Simulation summary

Task: estimate the vdW-DF result for strontium indium oxide (Sr₆In₂O) [Fm3̄m, cubic].
Answer: formation energy from the elements -1.0 eV per atom

Task: estimate the PBEsol result for La₂AsBi [P4/mmm, tetragonal].
Answer: atomic volume 32 A^3/atom

Task: estimate the r²SCAN result for Ta₂Nb₂SiC₂ [R3m, rhombohedral] (R3m chemical order, 14% hetero-pairs).
Answer: volumetric mass density 10.15 g/cc, mean nearest-neighbour (NN) spacing 2.260 Å, unit cell dimension a 3.121 Å and c-axis length 69.75 Å

Task: estimate the HSE06 result for intermetallic Mo₃Rh [Pm3̄n, cubic] (remark: doubtful: it includes the strain energy of another functional's geometry).
Answer: formation energy from the elements 0.0 eV per atom

Q: What does PBEsol give for Pb₃SeTe₂ [P3̄m1, trigonal]?
A: The G_VRH is 28.06 GPa, the Young's modulus (Voigt–Reuss–Hill average) is 70.39 GPa, the Poisson's ratio (Voigt–Reuss–Hill average) is 0.254, the longitudinal sound velocity v_l (polycrystalline) is 3.192 km s⁻¹ and the isotropic aggregate V_S is 1.832 km s⁻¹.

Task: estimate the PBEsol result for VHf2SeS5 [Cm] (at 3 GPa).
Answer: density of states within about 0.2 eV of the Fermi energy 0.467 states/eV per atom, spin polarisation in the vicinity of the Fermi level 91.49 % and largest single-site spin moment (m_max) 1.399 Bohr magnetons

Task: estimate the rSCAN result for magnesium aluminum titanium oxide (MgAl₂TiO₆) [P3̄m1, trigonal].
Answer: calculated minimum direct band gap 0.184 eV

Q: What does evGW0@r2SCAN give for K₂CdGeSe₄ [I4̄, tetragonal]?
A: The calculated bandgap is 3.3 eV.

Task: estimate the optB86b-vdW result for intermetallic Ag₂InSn [P2₁/m, monoclinic] (remark: doubtful: it includes the strain energy of another functional's geometry).
Answer: formation energy from the elements 0.0 eV per atom

Task: estimate the r²SCAN result for InTlF6 [R-3].
Answer: calculated minimum direct band gap 3.438 eV

Task: estimate the PBEsol result for ZrW2VSi4 [C2/m].
Answer: density of states within about 0.2 eV of the Fermi energy 0.649 states/eV per atom

Q: What does PBEsol give for intermetallic Nb₂V₃Fe [R3̄m, rhombohedral]?
A: The atomic volume is 14 A^3/atom.

Task: estimate the HSE06@PBE result for AgSbF4 [Pmn21].
Answer: calculated bandgap 4.2 eV

Task: estimate the HSE06 result for SnFeH [Pmma].
Answer: total magnetic moment per atom 0.7 μB per atom

Task: estimate the r²SCAN result for NbV5 [P-3m1] (+2% uniaxial strain along [0001]).
Answer: unit cell dimension a 4.272 Å, c-axis length 5.372 Å, volumetric mass density 6.798 g/cc, mean nearest-neighbour (NN) spacing 2.591 Å, shortest Nb–X distance (X in the first shell) 2.640 Å and longest center-to-vertex distance in the Nb coordination polyhedron 2.686 Å

Task: estimate the PBEsol+DMFT result for Ba3Nb2TiO9 [P-3m1] (at 20 GPa).
Answer: largest persistent d-electron local moment in the paramagnet 0.185 Bohr magnetons, largest instantaneous d-shell moment m_inst 1.453 Bohr magnetons and quasi-particle mass in units of the bare band mass 1.199